First-principles data

- ScIn3Al2N6 (Cm), neutral aluminum-on-indium antisite (Al_{In}) (site 3 of 3), relative to the pure elements, supercell of 36 atoms: DFT (PBEsol) formation energy -2.51 eV
- orthorhombic tridymite (silicon(IV) oxide) (C2221), (110) slab, film 4.4 angstroms in thickness: DFT (PBEsol) ionization potential 8.37 eV; vs lab value: SiO2 (amorphous): ionisation energy = 9.4 eV
- SbAsF6 (Pm), silicon dopant on an arsenic site (Si_{As}), sublattice concentration 1/4: PBE+D3(BJ) (remark: doubtful) largest on-site spin moment 0.350 μ_B
- fcc aluminium, (111) slab, film 18.7 angstroms in thickness: DFT (r2SCAN) electronic density of states near the Fermi level (within about 0.2 eV) 0.374 states/eV per atom